Simulation summary

Ni2GeSi (Pmn21) | DFT-PBE | lattice constant a 3.399 Å | lattice constant b 5.326 Å | lattice constant c 5.735 Å | density 6.976 g/cm³ | mean distance to the nearest neighbour 2.322 Å | mean distance from Ni to its 10 nearest neighbours 2.542 Å
Ga2SeS, sheet, two layers, parallel, S over Ga | PBE+D3(BJ) | lattice constant a 3.681 Å | mean distance to the nearest neighbour 2.410 Å | height between the outermost atoms 12.53 Å | spacing of the two layers' centres 7.804 Å
MgPb2ZnTe4 (Cm, monoclinic) | DFT-PBE | energy of formation -0.48 eV per atom
SnGe3 (Pmn2_1, orthorhombic) | DFT-PBEsol | density of states within about 0.4 eV of the Fermi level 0.073 states/eV per atom
InGaS2, atomically thin sheet | r²SCAN+D4 (remark: doubtful: it includes the strain energy of another functional's geometry) | energy of formation -0.70 eV per atom
Ta2W2CN (P2/m) | revPBE | density of states within about 0.4 eV of the Fermi level 0.463 states/eV per atom
B2 TaMo, 1/1 SL | DFT-PBEsol | density of states within about 0.4 eV of the Fermi level 0.665 states/eV per atom | Drude plasma energy (mean over directions) 8.168 eV | resistivity times mean free path, ρλ (mean over directions) 6.709 10⁻¹⁶ Ω m²
AlInB4P4As2 (P-4m2, tetragonal), 1/1 SL | SevenNet-0 (machine-learned potential) | shear modulus (Hill average) 34.87 GPa | Young's modulus (Hill average) 93.86 GPa
NaLiAs2Se4 (Cm, monoclinic), 1/1 SL | DFT-PBEsol (remark: doubtful) | mean electron mass 0.12 electron masses
FeI2, sheet | HSEsol | calculated band gap 0.00 eV
bismuth(III) sulfide, atomically thin sheet | revPBE+D3(BJ) | electron affinity 5.12 eV
ZrTiNbN3 (P3m1) | AM05 | calculated band gap 0.00 eV
MoSSe, atomically thin sheet, bilayer, 0° twist, S at the hollow site | PBE+D3(BJ) (remark: doubtful) | ionization potential 4.39 eV
Ta2PSbS2 (Cm) | PET-OMAD-S (machine-learned potential) | volume 18.6 Å³ per atom
Cu3TeSe (P4mm, tetragonal), 1/1 SL | PET-OMat-S (machine-learned potential) | shear modulus (Hill average) 24.34 GPa | Young's modulus (Hill average) 65.41 GPa | elastic constant C11 113.2 GPa | elastic constant C12 47.69 GPa | elastic constant C13 51.27 GPa | elastic constant C33 101.5 GPa
SbBiSeTe2, atomically thin sheet, bilayer, parallel stacking, Te over Se | DFT-HSE06 | calculated band gap 0.69 eV
Zn4TeSeS2 (Cm, monoclinic), 1/1 SL | DFT-r2SCAN | energy of formation -0.79 eV per atom
MoWB4 (P-6m2, hexagonal), 2/2 SL | DFT-PBEsol | energy of formation -0.43 eV per atom
CeCu2SiGe (I4mm, tetragonal) | DFT-PBEsol | density of states within about 0.4 eV of the Fermi level 1.067 states/eV per atom | spin polarisation near the Fermi level 41.91 % | largest spin moment on one atom 0.382 μB
CsSnClIBr (Pmmm, orthorhombic), 2/2 SL | SevenNet-l3i5 (machine-learned potential) | volume 41.4 Å³ per atom
MoSe2, sheet, two layers, turned 180°, Se over Se | rev-vdW-DF2 | ionization potential 5.54 eV
Ga2TeSe, sheet | PBE+D3(BJ) (remark: doubtful) | ionization potential 5.44 eV
SrCd2As2 (P-3m1, trigonal) | DFT-r2SCAN | volume 26.0 Å³ per atom
TiRuPtCu (Pmmm) | DFT-PBEsol (remark: doubtful) | density of states within about 0.4 eV of the Fermi level 0.702 states/eV per atom